| Compound | Symmetry | Case | Theory | d_min(Pt–Pt) [Å] |
|---|---|---|---|---|
| triclinic PtNb₆B₇ | #1 | closely spaced impurity pair | r²SCAN | 2.999 |
| triclinic PtPd₈Te₆ | #1 | distant pair | r²SCAN | 4.603 |